Calculated properties

GGA-PBEsol predicts that In6NP4As (space group #146) (biaxial ε_∥ = +1%, (0001) plane) has a computed band-gap energy of 0.0 eV.
r2SCAN+D3(BJ)-ATM gives Hg2Mg4Te3S3 (space group #1) a formation enthalpy of -0.9 eV atom⁻¹.
r2SCAN meta-GGA predicts that Sn2VTa (space group #107) (P = 3 GPa) has a DOS near E_F (about ±0.2 eV) of 0.808 states/eV per atom and an average Fermi velocity of 3.185 10⁵ m/s.
r2SCAN meta-GGA gives ZnInTlMgF6 (space group #216) a computed band-gap energy of 3.3 eV.
DFT-LDA predicts that CuGeAsSe (space group #160) has a DOS near E_F (about ±0.2 eV) of 0.158 states/eV per atom and an average Fermi velocity of 4.476 10⁵ m/s.
vdW-DF-C09 gives ordered Mg0.5Zn0.5O (space group #115) (biaxial ε_∥ = +1%, (001) plane) a ΔE vs. the undeformed cell of 0.390 meV atom⁻¹ and a mean biaxial stress (tension positive) of 0.534 GPa.
HSE06 hybrid DFT gives Cu2SrO3 (space group #59) (-0.5% axial strain in the [001] direction) an average volume per atom of 13 Å³ per atom.
RPA@r2SCAN gives calcium silicofluoride (space group #148) a formation enthalpy of -3.7 eV atom⁻¹. In experiments on CaSiF6 (tetragonal), the formation enthalpy is -2824 kJ/mol (298.15 K).
HSE06+BSE gives CrVO4-type GaPO4 (space group Cmcm) (on the lattice of AlPO4) a n_BSE(589 nm) of 1.764. As measured, unstrained GaPO4 (quartz type, P3121) has a refractive index of 1.603 (at 589 nm).
GGA-PBEsol gives HfRu2Si (space group #123) a Voigt–Reuss–Hill shear modulus of 120.1 GPa, a Hill-averaged Young's modulus of 309.9 GPa, a highest Γ-point phonon frequency of the simulation cell of 278.5 cm^-1, a VRH Poisson's ratio of 0.290, a speed of sound (longitudinal, polycrystalline) of 5.854 km s⁻¹ and a transverse wave speed c_T in a polycrystalline solid of 3.182 km s⁻¹.
r2SCAN meta-GGA gives CdZn3SSe3 (space group P3m1) a formation enthalpy of -0.8 eV atom⁻¹.
GGA-PBEsol predicts that Cd4Mg2Te2SSe3 (space group #8) (constrained to the Mg2Ge4Te2SSe3 lattice) has a mean distance to the closest neighbouring atom of 2.743 angstrom and an average of the 6 shortest interatomic distances from the Cd site of 2.862 angstrom.
EV93 gives SnGa2CdAs4 (space group #121) a conduction-band effective mass of 0.03 m_0.
GGA-PBEsol gives Zn3AsBr3 (space group #6) an incompressibility of 24 GPa.
r2SCAN+D3(BJ) gives InSiS3 (space group P-31m) (-1% biaxial strain in the (0001) plane) an average volume per atom of 21 Å³ per atom.
r2SCAN meta-GGA gives Ga2ZnCu3 (space group #123) an average volume per atom of 13 Å³ per atom.
GGA-PBEsol predicts that Sr4BaN2O2 (space group #12) has a lowest zone-center optical phonon frequency (negative if imaginary) of -42.52 cm^-1.
HSE06 hybrid DFT gives AgCuMg2Ba2 (space group #74) a DOS near E_F (about ±0.4 eV) of 0.654 states/eV per atom, a highest Γ-point phonon frequency of the simulation cell of 213.1 cm^-1 and an alloy formation enthalpy from the P4/nmm parent compounds BaMgCu and BaMgAg of 4.902 meV atom⁻¹.
PET-OMat-S (machine-learned potential) predicts that ZrMgN2 (space group #166) (-3% (0001) biaxial strain, out-of-plane dimension fixed) has a ΔE vs. the undeformed cell of 34.77 meV atom⁻¹ and a mean biaxial stress (tension positive) of -17.17 GPa.
mTASK gives anti-Ruddlesden–Popper Ca4As2O (space group I4/mmm) a computed min. direct gap of 2.823 eV.
HSE06 hybrid DFT gives Pb2BeMgP2As2 (space group #1) (remark: doubtful) a conduction-band effective mass of 0.19 m_0.
SevenNet-l3i5 (machine-learned potential) gives PbCo2Ge2 (space group #164) (remark: without LO-TO splitting) an ω_max(Γ) of 243 cm^-1.
r2SCAN+SOC predicts that W4Mo (space group P-1) has an average volume per atom of 16 Å³ per atom.
HISS gives chromium monocarbide (space group #225) a DOS near E_F (about ±0.4 eV) of 0.131 states/eV per atom, a spin polarization ratio near the Fermi energy of 80.31 %, a highest Γ-point phonon frequency of the simulation cell of 565.0 cm^-1 and a maximum spin magnetic moment on a single atom of 2.551 μB.